Calculated properties

MgO [No. 225], interstitial Cu, q = +2, 1 unpaired spin by HSE06 hybrid DFT (remark: its small supercell probably lowers the symmetry; rough, as an atom is too loosely held to be harmonic) → smallest eigenvalue of the on-site force-constant matrix of Cu 12.6 eV/Å², intermediate principal value of the onsite force-constant tensor Φ_ii of the copper atom 15.3 eV/Å², on-site IFC of Cu (stiffest axis) 37.7 eV/Å²